Calculated properties

Formula; Case; Functional; Remark; Result
amorphous HfO2 with 6.7×10¹⁴ OH/cm²; "reaction O-H* + HfCp2Cl2 → O-Hf(C5H5)2Cl* + HCl (HfCp2Cl2 = dichlorobis(cyclopentadienyl)hafnium) at a full inhibitor layer of acetylacetone (enol) (bound by Hacac + OH* → C5H7O2* + H2O; 3.3 per nm²), 1.19 nm² periodic slab, gas held at 10 Pa"; transition-state theory on rev-vdW-DF2//r2SCAN+rVV10; "not checked against measurements; from a constrained structure, not a true saddle; one patch of a glass that a learned potential made; with estimated vibrations"; log10 of the rate constant of the reaction from the adsorbed state in s⁻¹ (250 °C) -21.2
SiO2 (amorphous, dried, strained exposed Si, 1.4 free OH/nm²); reaction Mo(CO)6 → MoC6O6* (in which the surface's Si-O bond parts), 1.45 nm² periodic slab, gas held at 10 Pa; transition-state theory on optB88-vdW//r2SCAN+rVV10; "r2SCAN+rVV10 missed its lab check on sticking probabilities; one patch of a glass that a learned potential made; the slab has a lower form; with estimated vibrations"; log10 of the rate constant of the reaction from the adsorbed state in s⁻¹ (250 °C) -1.3
bare W(110); "reaction MoCl5 → MoCl4* + Cl* at a full inhibitor layer of butylamine (bound by BuNH2 → C4H10N* + ½ H2; 6.1 per nm²), less one molecule per cell,, 1.48 nm² cell, gas at 10 Pa"; transition-state theory on rev-vdW-DF2//r2SCAN+rVV10; "not checked against measurements; from a constrained structure, not a true saddle; other bonds change too; the adsorbed precursor is ionized, so this holds only at about one per cell; the inhibitors move aside, over an unknown barrier; the top may be a constrained point on the way into the layer; with estimated vibrations"; log10 of the rate constant of the reaction from the adsorbed state in s⁻¹ (400 °C) 3.1
bare Ru(0001); "reaction [C3H8N]* + HfCp(NMe2)3 → NMe2* + [C3H8N]Hf(C5H5)(NMe2)2* (HfCp(NMe2)3 = (cyclopentadienyl)tris(dimethylamido)hafnium) at a full inhibitor layer of trimethylamine (bound by NMe3 → C3H8N* + ½ H2; 3.2 per nm²), less one molecule per cell,, 1.57 nm² cell, gas at 10 Pa"; transition-state theory on optB88-vdW//r2SCAN+rVV10; "not checked against measurements; an unconfirmed saddle; with estimated vibrations"; log10 of the rate constant of the reaction from the adsorbed state in s⁻¹ (250 °C) -8.9